{"formula": "monoclinic Rh1 Ru5", "sg": "Cm, #8", "case": "(010) facet, film 6.7 angstroms in thickness", "xc": "r2SCAN meta-GGA", "surface formation energy [J/m^2]": 3.5}
{"formula": "monoclinic Mo3 Nb1 Ti2", "sg": "C2, #5", "case": "hafnium on the molybdenum site (HfMo) (next to 6 Mo, 4 Nb and 4 Ti), site fraction 1/12", "xc": "SevenNet-0 (machine-learned potential)", "ΔE_sub [eV]": 0.5}
{"formula": "orthorhombic Al1 O4 W1", "sg": "Cmmm, #65", "case": "gold on the tungsten site (AuW), site fraction 1/4", "xc": "DFT-LDA", "density of states N(E) averaged over approximately EF ± 0.4 eV [states/eV per atom]": 0.238}
{"formula": "tetragonal Mg5 O6 Zn1", "sg": "P4/mmm, #123", "xc": "DFT-LDA", "calculated largest gap near EF [eV]": 2.815, "calculated energy gap between occupied and unoccupied states [eV]": 2.815}
{"formula": "UWC2", "sg": "Pnma", "case": "Re substituting for W, 12.5% Re", "xc": "HSE06 hybrid DFT", "density of states N(E) averaged over approximately EF ± 0.4 eV [states/eV per atom]": 0.517}
{"formula": "RuCo2Ni3Al6", "sg": "Pmm2", "case": "Mn substituting for Ni (next to 8 Al, 5 Ni and 1 Ru), 1 in 6", "xc": "r2SCAN meta-GGA", "density of states N(E) averaged over approximately EF ± 0.4 eV [states/eV per atom]": 0.336, "spin polarization around the Fermi energy [%]": 7.76, "total spin moment ms of the cell [μ_B]": 6.424, "highest spin moment of any atom [μ_B]": 3.307}
{"formula": "monoclinic Cu4 Hf2 Si4 Ti1", "sg": "C2/m, #12", "case": "neutral missing copper atom (VCu), supercell of 33 atoms", "xc": "GGA-PBEsol", "density of states N(E) averaged over approximately EF ± 0.4 eV [states/eV per atom]": 0.433}
{"formula": "Pt5PdTe6S6", "sg": "Cm", "xc": "r2SCAN+D3(BJ)", "formation energy per atom [eV atom⁻¹]": -0.4}